Computed values

According to r2SCAN+U, monoclinic Mg5MnV2O8 (magnesium manganese vanadium oxide) (Pm) has a stabilisation energy of spiral magnetic order with respect to the lowest-energy collinear order of 4.6 meV per magnetic atom, a turn angle per unit length of the magnetic spiral of 464 ° per nm, a spin-spiral period length 2π/q of 8 Å and a departure from collinearity between the closest mutually rotated neighbouring moments in the spiral of 69 °.